DFT results

Crystal  Symmetry  Method  Calculated band gap [eV]
RbAgCdTe<sub>2</sub>  I-4m2, tetragonal  HSE06+D3  1.8